First-principles data

(2×1) Ge(100) with one hydrogen atom chemisorbed on each atom of the surface dimers, etch step (*Ge)2(*GeH)Ge• + NF3(g) → (*Ge)2(*GeH)GeF + NF2(g) (the dangling bond taking F from NF3), 1.28 nm² cell by r2SCAN+rVV10 (remark: its k-points omit Γ, so the gap may be too wide) => lowest unoccupied level of the slab (after the step, with any gaseous product gone, relative to vacuum) -3.83 eV
a-SiO2 surface at a coverage of 4.1 F nm⁻², etch step (*O)SiF3 + CH3F(g) → *OCH3 + SiF4(g) (CH3F breaking the last Si-O back bond; once the site has reacted with 2 HF), at the Si that starts bonded to F at 1.56, F at 1.57, F at 1.57 and O at 1.60 Å, whose 1.60 Å bond breaks, 1.45 nm² cell by HSE06-D3(BJ)//r2SCAN+rVV10 (remark: one edge is a state of the slab's back; one patch of a glass that a learned potential made; one site of one small amorphous model; the surface is metastable, as it has a lower form) => lowest unoccupied level of the slab (after the step, with any gaseous product gone, relative to vacuum) -1.92 eV
(2×1) Si(100) with one hydrogen atom chemisorbed on each atom of the surface dimers, etch step (*Si)2(*SiH)Si• + CHF3(g) → (*Si)2(*SiH)SiF + CHF2(g) (the dangling bond taking F from CHF3), 1.18 nm² cell by HSE06-D3(BJ)//r2SCAN+rVV10 (remark: its k-points omit Γ, so the gap may be too wide) => lowest unoccupied level of the slab (after the step, with any gaseous product gone, relative to vacuum) -3.61 eV
(NH2 + H)/GaN(10-10) (1 NH2 per top Ga site, 1 H per top N site), etch step *Ga + *NH + HF(g) + H2O(g) → *Ga-F + *NH-H + H2O(g) (HF splitting its H-F bond over Ga and NH, with H2O as the proton's relay), 0.99 nm² cell by HSE06-D3(BJ)//r2SCAN+rVV10 => lowest unoccupied level of the slab (after the step, with any gaseous product gone, relative to vacuum) -2.53 eV